Simulation summary

compound  case  functional  remark  result
thermal ALD of Mo on Mo(110) from MoO2F2, then (CH3)2NNH2  doses: 10 Pa for 2 s then 100 Pa for 10 s, with 5 s purges  a mean-field microkinetic model on optB88-vdW//rev-vdW-DF2 (worse than guessing on published processes)  this model missed its lab check; saturation is unsure, as dense layers rebuild the surface; no growth of Mo, with solid C favoured; that may be false, as this functional puts deposition too far uphill  net per-cycle Mo growth at 200 °C 0.00 atoms/nm²
Si(001)-(2×1):H with a single Ge atom directly beneath the reaction site  reaction PH3(g) + H* → PH2* + H2(g) (exchange with a surface group; the two bonds swap partners) at a surface Si atom, 2.36 nm² simulation cell  ωB97M-V//r2SCAN+rVV10 with a CCSD(T) cluster correction  not checked against measurements  energy barrier measured from the adsorbed state 2.54 eV; ΔETS with reactants at infinite separation as reference 2.26 eV; Ea,rev (from adsorbed products) 2.55 eV; energetic span of the reaction path, desorption included (largest rise from any state to a later one) 2.54 eV